SCAN0 gives ramsdellite O2Ti in Pnma, #62 (-1.2% uniaxial strain parallel to [001]) a calculated lowest direct bandgap of 5.338 eV. Experimentally, unstrained O2Ti (anatase, I41/amd) has a smallest direct gap of 3.5 eV.